Formula & Space group & Case & Theory & Workfunction [eV] \\
\hline
Mg$_{6}$GeSb & #129 & (1 0 1) slab & r²SCAN & 3.35 \\
Sn$_{2}$In$_{8}$O$_{15}$ & #15 & (1 1 3) slab & r²SCAN & 3.85 \\
HfTi2O & Cmmm & (021) surface & r²SCAN & 3.79 \\
Ga$_{3}$Co$_{2}$Li & #164 & (0001) slab & r²SCAN & 3.33 \\